Computed values

r²SCAN run on SiO₂ (C2/m, no. 12) finished: density = 4.074 g/cm^3, ⟨dNN⟩ = 1.769 Å, unit cell dimension a = 12.87 Å, unit-cell parameter b = 2.674 Å, unit cell dimension c = 4.272 Å, conventional unit-cell parameter β = 92.50 deg [expt.: SiO2 (amorphous, quartz glass): density = 2210 kg/m³ (293 K)]
SCAN run on In3Ga2As5 (C2) (remark: doubtful: it includes the strain energy of another functional's geometry) finished: heat of formation = -0.34 eV per atom